HSE06 + SOC run on monoclinic AsP3 in Cm, monoclinic finished: intrinsic thermopower along the most conductive direction at 300 K = 564 μV/K, intrinsic thermopower along the most conductive direction at 600 K = 316 μV/K, intrinsic thermopower along the most conductive direction at 900 K = 230 μV/K, S (undoped, second-best conducting axis, 300 K) = -964 μV/K, S (undoped, second-best conducting axis, 600 K) = -562 μV/K, S (undoped, second-best conducting axis, 900 K) = -429 μV/K
r²SCAN+rVV10 run on tetragonal In2GeSe in I-42d, tetragonal (remark: without LO-TO splitting) finished: maximum zone-center phonon frequency (no LO-TO splitting) = 247 cm⁻¹